Simulation summary

With DFT (r2SCAN), we obtain for Cr4Sc2Si5 (Ibam) a mean atoms-in-molecules (AIM) charge on Sc of 1.47 e, a mean atoms-in-molecules (AIM) charge on Cr of 0.43 e and a mean atoms-in-molecules (AIM) charge on Si of -0.93 e. Calculations on AlAu5Sc4 (P4/mmm) with DFT (r2SCAN) yield a mean atoms-in-molecules (AIM) charge on Sc of 1.66 e, a mean atoms-in-molecules (AIM) charge on Au of -1.61 e and a mean atoms-in-molecules (AIM) charge on Al of 1.44 e.